Ag diffusion along the coincidence interface of Cu(111) with C-terminated 3C-SiC(-1-1-1), domain-matched at 13:9 surface unit cells, 13.9° twist, SiC carrying strains of -1.4% and -1.4%
functional: RPBE
remark: the same calculation in r2SCAN missed its lab check; an idealized interface
Ag_Cu–V_Cu pair migration barrier along [-101]: 0.72 eV
Ag_Cu–V_Cu pair migration barrier along [1-21]: 0.72 eV